{"formula": "orthorhombic Bi2S3", "xc": "r²SCAN+rVV10", "enthalpy of formation [eV/atom]": -0.45, "expt.": "formation enthalpy -143 kJ/mol (298 K)"}
{"formula": "rock-salt HfN", "sg": "Fm-3m", "xc": "r2SCAN", "enthalpy of formation [eV/atom]": -1.92, "expt.": "formation enthalpy -374 kJ/mol (298 K)"}
{"formula": "wurtzite BeO", "xc": "PBE", "enthalpy of formation [eV/atom]": -2.73, "expt.": "formation enthalpy -610.9 kJ/mol (hexagonal, 293 K)"}
{"formula": "TmIn3", "sg": "Pm-3m", "xc": "r²SCAN+D3", "enthalpy of formation [eV/atom]": -0.50}